| Crystal | System | Method | Remark | Result |
|---|---|---|---|---|
| perovskite CaTiO3 with 1 Sr for Ca and 1 Zr for Ti in 8 formula units | one quasi-random cell, stress-free, space group P1, pseudocubic axes a ≤ b ≤ c | DFT-PBEsol | not checked against measurements; the perovskite cell's tilts and polarity may come from its cation order; includes local shifts around the defects | mean polar displacement of Ti along a 0.000 Å; mean polar displacement of Ti along b 0.006 Å; mean polar displacement of Ti along c 0.059 Å |
| rutile TiO2 supercell (16 formula units) with 3 Sb and 1 Li substituting for Ti atoms | lowest-energy arrangement identified, zero stress, space group C2, ideal rutile cell setting with a ≤ b | DFT (LDA) | not checked against measurements; the rutile cell can't hold a distortion that may lower it; undoped rutile TiO2 comes out much too soft; includes local shifts around the defects | mean polar displacement of Ti along a 0.000 Å; mean polar displacement of Ti along b 0.000 Å; mean polar displacement of Ti along c 0.005 Å; ionic polarization from formal charges 0.7 μC/cm² |
| perovskite (CaTiO3)_8 cell with 1 O missing and Zn occupying 1 of the Ti positions | zero-stress geometry in P1, lowest-energy atomic arrangement found, axes chosen so that apc ≤ bpc ≤ cpc | DFT (LDA) | not checked against measurements; includes local shifts around the defects | mean polar displacement of Ti along a 0.007 Å; mean polar displacement of Ti along b 0.039 Å; mean polar displacement of Ti along c 0.002 Å |
| perovskite phase of PbTiO3 | coherent (110) film in the Pm phase at -2% in-plane strain, pseudocubic axes chosen so that a ≤ b | r2SCAN+rVV10 | not checked against measurements | mean polar displacement of Ti along a 0.067 Å; mean polar displacement of Ti along b 0.258 Å; mean polar displacement of Ti along c 0.000 Å |